Q: What does r2SCAN+D3(BJ) give for Cu₂SnGeS₆ [R3]?
A: The D(E) averaged from about 0.2 eV below to about 0.2 eV above E_F is 0.605 states/eV per atom.

Task: estimate the DFT-PBEsol result for Ni₂CuAl₆ [Immm].
Answer: D(E) averaged from about 0.2 eV below to about 0.2 eV above E_F 0.383 states/eV per atom

Task: estimate the DFT-HSE06 result for CsTmO2 [R-3m] (on the lattice of RbTmO2).
Answer: D(E) averaged from about 0.2 eV below to about 0.2 eV above E_F 0.780 states/eV per atom, spin polarization ratio near the Fermi energy -100 % and maximum site-projected spin moment 1.943 μ_B

Q: What does SCAN give for InTiTe2 [P4/mmm]?
A: The D(E) averaged from about 0.2 eV below to about 0.2 eV above E_F is 0.394 states/eV per atom, the Fermi velocity averaged over the Fermi surface is 6.326 10⁵ m/s, the spin polarization ratio near the Fermi energy is 38.91 % and the maximum site-projected spin moment is 1.622 μ_B.

Task: estimate the DFT-HSE06 result for ZrHf₂SiC₄ [R3m].
Answer: D(E) averaged from about 0.2 eV below to about 0.2 eV above E_F 0.096 states/eV per atom

Task: estimate the DFT-r2SCAN result for B2 IrAl [Pm3̄m] ([001] axis strained uniaxially by +1.5%) (remark: doubtful: the average over energy may be far from the value at the Fermi level itself, and can even change the other way).
Answer: D(E) averaged from about 0.2 eV below to about 0.2 eV above E_F 0.310 states/eV per atom

Q: What does DFT-r2SCAN give for CaNiN [P4/mmm] (-0.8% uniaxial strain along [001])?
A: The D(E) averaged from about 0.2 eV below to about 0.2 eV above E_F is 0.464 states/eV per atom, the Fermi velocity averaged over the Fermi surface is 4.902 10⁵ m/s, the energy relative to the unstrained structure is 1.292 meV atom⁻¹ and the stress along the uniaxial loading direction (positive for tension) is -4.139 GPa.

Q: What does LDA (VWN) give for Ti2CoCu [I4/mmm]?
A: The D(E) averaged from about 0.2 eV below to about 0.2 eV above E_F is 1.211 states/eV per atom and the maximum site-projected spin moment is 0.000 μ_B.

Task: estimate the r2SCAN+rVV10 result for WSnPtS₆ [P3m1].
Answer: D(E) averaged from about 0.2 eV below to about 0.2 eV above E_F 0.162 states/eV per atom

Q: What does HSE12s+SOC give for GaCdBi2 [Fm-3m] (remark: doubtful)?
A: The D(E) averaged from about 0.2 eV below to about 0.2 eV above E_F is 0.399 states/eV per atom and the Fermi velocity averaged over the Fermi surface is 8.186 10⁵ m/s.

Q: What does vdW-DF3-opt1 give for YScAu₂Cd₂ [P4/mmm] (under biaxial strain of +3% in the (110) plane, other dimensions fixed)?
A: The D(E) averaged from about 0.2 eV below to about 0.2 eV above E_F is 0.529 states/eV per atom.

Q: What does DFT-HSE06 give for InBPAs [R3m] (with the lattice vectors of GaBPAs)?
A: The D(E) averaged from about 0.2 eV below to about 0.2 eV above E_F is 0.090 states/eV per atom.

Q: What does OFR2 give for Zr₄PtSi₄ [C2/m]?
A: The D(E) averaged from about 0.2 eV below to about 0.2 eV above E_F is 0.527 states/eV per atom.

Q: What does DFT-r2SCAN give for Fe₅Al₄Ge [P4/mmm]?
A: The D(E) averaged from about 0.2 eV below to about 0.2 eV above E_F is 0.552 states/eV per atom, the spin polarization ratio near the Fermi energy is -13.86 % and the maximum site-projected spin moment is 2.369 μ_B.

Task: estimate the optPBE-vdW result for VTe₂ [R3m].
Answer: D(E) averaged from about 0.2 eV below to about 0.2 eV above E_F 0.286 states/eV per atom, Fermi velocity averaged over the Fermi surface 1.718 10⁵ m/s, spin polarization ratio near the Fermi energy -35.51 % and maximum site-projected spin moment 1.025 μ_B

Task: estimate the r2SCAN+rVV10 result for tetragonal WB ([100] axis strained uniaxially by +3%).
Answer: D(E) averaged from about 0.2 eV below to about 0.2 eV above E_F 0.284 states/eV per atom, energy relative to the unstrained structure 12.06 meV atom⁻¹ and stress along the uniaxial loading direction (positive for tension) 12.44 GPa

Q: What does DFT-PBEsol give for Y₂Co₅As₂ [P4/mmm] (with the lattice vectors of Y₂Co₅P₂)?
A: The D(E) averaged from about 0.2 eV below to about 0.2 eV above E_F is 0.719 states/eV per atom, the spin polarization ratio near the Fermi energy is -19.20 %, the maximum site-projected spin moment is 0.441 μ_B, the magnetocrystalline anisotropy energy (positive for an easy axis) is -0.021 meV atom⁻¹, the MAE per unit volume (positive for easy-axis anisotropy) is -0.244 MJ/m³ and the element-resolved orbital moment for the most magnetic element is 0.009 μ_B.

Task: estimate the SCAN+rVV10 result for MnSnGe [I4mm].
Answer: D(E) averaged from about 0.2 eV below to about 0.2 eV above E_F 0.495 states/eV per atom, Fermi velocity averaged over the Fermi surface 6.863 10⁵ m/s, spin polarization ratio near the Fermi energy -8.48 % and maximum site-projected spin moment 3.331 μ_B

Q: What does DFT-PBEsol give for Sc5Ga3 [P4/mmm]?
A: The D(E) averaged from about 0.2 eV below to about 0.2 eV above E_F is 0.824 states/eV per atom.

Q: What does DFT-PBEsol give for In₅N₂Sb₃ [Imm2]?
A: The D(E) averaged from about 0.2 eV below to about 0.2 eV above E_F is 0.160 states/eV per atom.

Task: estimate the PBEsol+SOC result for LaRu3B2 [P6/mmm].
Answer: D(E) averaged from about 0.2 eV below to about 0.2 eV above E_F 0.693 states/eV per atom

Q: What does HSE12 give for Y2Ni4In3 [P-3m1]?
A: The D(E) averaged from about 0.2 eV below to about 0.2 eV above E_F is 0.297 states/eV per atom.

Q: What does DFT-PBEsol give for V₅Pd [C2/m] (biaxial ε_∥ = -2.25%, (001) plane)?
A: The D(E) averaged from about 0.2 eV below to about 0.2 eV above E_F is 0.868 states/eV per atom, the energy relative to the unstrained structure is 13.67 meV atom⁻¹ and the average in-plane stress (tensile positive) is -7.470 GPa.

Q: What does DFT (LDA) give for Mn₂PtNiN [P4/mmm] (at a pressure of 10 GPa)?
A: The D(E) averaged from about 0.2 eV below to about 0.2 eV above E_F is 0.988 states/eV per atom, the spin polarization ratio near the Fermi energy is 17.93 % and the maximum site-projected spin moment is 2.689 μ_B.

Q: What does vdW-DF3-opt2 give for Mo₄AlGeC₂ [P6̄m2] (biaxial ε_∥ = +2.4%, (101̄0) plane)?
A: The D(E) averaged from about 0.2 eV below to about 0.2 eV above E_F is 0.608 states/eV per atom, the energy relative to the unstrained structure is 16.66 meV atom⁻¹ and the average in-plane stress (tensile positive) is 8.130 GPa.

Q: What does optB88-vdW give for Sr₂N [R3̄m] (with the lattice vectors of Ba₂N)?
A: The D(E) averaged from about 0.2 eV below to about 0.2 eV above E_F is 0.315 states/eV per atom and the Fermi velocity averaged over the Fermi surface is 4.908 10⁵ m/s.

Task: estimate the DFT (LDA) result for Al₂Bi₂Se₅ [P3̄m1].
Answer: D(E) averaged from about 0.2 eV below to about 0.2 eV above E_F 0.295 states/eV per atom

Task: estimate the DFT-r2SCAN result for Pt₂Si [P6₃/mmc].
Answer: D(E) averaged from about 0.2 eV below to about 0.2 eV above E_F 0.375 states/eV per atom

Q: What does PBEsol+SOC give for Rh₅Au [P4/mmm]?
A: The D(E) averaged from about 0.2 eV below to about 0.2 eV above E_F is 1.351 states/eV per atom.

Q: What does DFT-r2SCAN give for IrB [Cmcm] (under biaxial strain of +3% in the (010) plane, other dimensions fixed)?
A: The D(E) averaged from about 0.2 eV below to about 0.2 eV above E_F is 0.113 states/eV per atom, the energy relative to the unstrained structure is 41.50 meV atom⁻¹ and the average in-plane stress (tensile positive) is 18.03 GPa.

Q: What does DFT-HSE06 give for AgCuCoSn [Pmmm] (+1.5% [010]/[100] shear strain)?
A: The D(E) averaged from about 0.2 eV below to about 0.2 eV above E_F is 0.350 states/eV per atom, the Fermi velocity averaged over the Fermi surface is 5.994 10⁵ m/s, the energy relative to the unstrained structure is 0.993 meV atom⁻¹ and the shear component of the stress tensor is 1.431 GPa.

Q: What does DFT-r2SCAN give for PtLi [Pmmn] (with the lattice vectors of PtPd)?
A: The D(E) averaged from about 0.2 eV below to about 0.2 eV above E_F is 0.588 states/eV per atom and the Fermi velocity averaged over the Fermi surface is 4.178 10⁵ m/s.